{"formula": "rhombohedral Cr2Mn3Ti3", "sg": "R-3m", "xc": "DFT (r2SCAN)", "heat of formation [eV atom⁻¹]": 0.09}
{"formula": "tetragonal Co3Ti2Y", "sg": "P4/mmm", "case": "(110) slab, 6.3 Å thin film", "xc": "r²SCAN+rVV10", "remark": "doubtful", "D(E) averaged from about 0.2 eV below to about 0.2 eV above EF [states/eV per atom]": 0.979}
{"formula": "Ca2CuMg2", "case": "(11-20)-cut slab, approximately 8 Å thick, indexed in the ordered unit cell, with Li on the outermost Ca sites", "xc": "AM05", "remark": "doubtful", "D(E) averaged from about 0.2 eV below to about 0.2 eV above EF [states/eV per atom]": 0.467}
{"formula": "CaF2-type NiSi2", "case": "Mo_{Ni} center, on 1 of 16 sublattice sites", "xc": "r²SCAN+rVV10", "substitution energy [eV]": 1.47}
{"formula": "orthorhombic Al2CuGaHf3Rh2", "sg": "Amm2", "case": "(010) slab, 12.4 Å thin film", "xc": "HISS", "remark": "doubtful: it includes the strain energy of another functional's geometry", "E_surf [J/m2]": 2.43}
{"formula": "orthorhombic Nb3Ru", "sg": "Cmcm", "case": "(001) slab, 9.0 Å thin film", "xc": "DFT (PBEsol)", "E_surf [J/m2]": 2.65}
{"formula": "Y3Ag2Si4", "sg": "C2/m", "xc": "PET-OMat-S (machine-learned potential)", "remark": "without LO-TO splitting", "highest-frequency Γ mode without LO–TO splitting [cm-1]": 409}
{"formula": "tetragonal As2HfNi7", "sg": "I4/mmm", "case": "(100) slab, 3.7 Å thin film", "xc": "r²SCAN+SOC", "work function [eV]": 4.40}
{"formula": "rhombohedral AlNaO6Pb2", "sg": "R3", "case": "Pd_{Na} center, on 1 of 4 sublattice sites", "xc": "DFT (PBEsol)", "substitution energy [eV]": 3.39}
{"formula": "Rh2CuAl", "sg": "Fm-3m", "case": "(110) surface, 6.3 Å film", "xc": "DFT (PBEsol)", "D(E) averaged from about 0.2 eV below to about 0.2 eV above EF [states/eV per atom]": 0.955}
{"formula": "trigonal GaInSe2", "sg": "P3m1", "xc": "r²SCAN+D3(BJ)", "unit-cell parameter a [Å]": 3.881, "c [Å]": 16.51}
{"formula": "hexagonal HgLaPd", "sg": "P-62m", "case": "(10-10) slab, 13.4 Å thin film", "xc": "DFT (PBEsol)", "E_surf [J/m2]": 1.20}